DFT results

At the PBEsol level, antisite disorder in Ni3Si (Pm-3m) (long-range order parameter 0.74, where 1 is ordered and 0 random, begun with parallel moments) shows a typical nearest-neighbour Si–Si separation of 2.64 Å, a typical separation of Si from its nearest Ni neighbour of 2.34 Å and a typical nearest-neighbour Ni–Ni separation of 2.42 Å.
According to PBEsol, Co randomly substituted for Si in Co2Si (Pnma, orthorhombic) (36% of Si sites or 12.0 defects per 100 total sites, initial magnetic moments parallel) has a typical nearest-neighbour Si–Si separation of 2.98 Å, a typical separation of Si from its nearest Co neighbour of 2.28 Å and a typical nearest-neighbour Co–Co separation of 2.34 Å.